Calculated properties

At the GGA-PBEsol level, monoclinic MgGa<sub>2</sub>Se<sub>2</sub>S<sub>2</sub> (C2) shows an electron effective mass of 0.17 m_e.
According to optPBE-vdW, monoclinic CsK<sub>2</sub>Cr<sub>3</sub>Te<sub>6</sub> (C2/m) (in the ferromagnetic phase) (remark: doubtful: it includes the strain energy of another functional's geometry) has a formation energy from the elements of -0.57 eV per atom.
At the SevenNet-0 (machine-learned potential) level, monoclinic AuSn<sub>4</sub>P<sub>2</sub> (C2/m) (remark: without LO-TO splitting) shows a highest Γ-point phonon frequency of 278 cm^-1.
According to HSE, tetragonal TaTi (P4/nmm) has a calculated band gap E<sub>g</sub> of 0.00 eV.
At the mTASK level, monoclinic ordered Sr<sub>0.25</sub>Ca<sub>0.75</sub>GeO<sub>3</sub> (Pm) shows a calculated band gap E<sub>g</sub> of 3.18 eV.
According to rev-vdW-DF2, monoclinic GeSb<sub>2</sub>SeTe<sub>3</sub> (Pm) ((001) in-plane biaxial strain of -3%, no out-of-plane cell relaxation) has an E<sub>strain</sub> of 17.67 meV/atom and a mean in-plane stress σ<sub>∥</sub> (positive = tensile) of -3.305 GPa.
According to HSE, NiAs-type IrSn has an electronic density of states near the Fermi level (within about 0.2 eV) of 0.301 states/eV per atom and an average band velocity magnitude at E<sub>F</sub> of 9.914 10⁵ m/s.
According to vdW-DF-cx, tetragonal Ba<sub>4</sub>SbTe<sub>2</sub>I (I4/mmm) has a stiffness matrix element C33 of 71.34 GPa, a stiffness matrix element C44 of 8.99 GPa, a Poisson's ratio (Hill) of 0.269, a v<sub>L</sub> (polycrystal) of 3.223 km s⁻¹, a polycrystalline transverse sound velocity of 1.812 km s⁻¹ and a Debye temperature (elastic) of 171.7 K.
At the HSE level, LiCd2AlTe4 (I-42m) shows a calculated minimum direct band gap of 2.385 eV and a hole effective mass m<sub>h</sub>* harmonically averaged over directions of 0.348 m_e.
At the GGA-PBEsol level, CsCl-type CuTi shows a total magnetic moment per atom of 0.44 μB per atom.
At the r²SCAN level, HfPdAgAl (P-42m) shows a ρ<sub>calc</sub> of 10.29 g/cm³, a mean NN distance of 2.786 Å, a unit-cell parameter a of 6.379 Å and a c lattice constant of 6.656 Å.
According to GGA-PBEsol, hexagonal Zr<sub>3</sub>O (P6<sub>3</sub>22) (at 5 GPa) has an electronic density of states near the Fermi level (within about 0.2 eV) of 0.663 states/eV per atom.